First-principles data

1. amorphous SiO₂ surface bearing 4.1 OH groups per nm², reaction O-H* + Ru(dmpd)2 → O-Ru(dmpd)* + Hdmpd (Ru(dmpd)2 = bis(2,4-dimethylpentadienyl)ruthenium) at a full inhibitor layer of acetic acid (bound by AcOH + OH* → C2H3O2* + H2O; 3.4 per nm²), less one molecule per cell,, 10 Pa gas pressure, 1.45 nm² cell: transition-state theory on HSE06-D3(BJ)//r2SCAN+rVV10 (remark: not checked against measurements; a lower path may exist; a spectator ligand has slipped on or left its metal; an unconfirmed saddle; one patch of a glass that a learned potential made; the slab has a lower form; with estimated vibrations) decadic logarithm of the rate coefficient in s⁻¹ for reaction out of the adsorbed state at 250 °C -8.1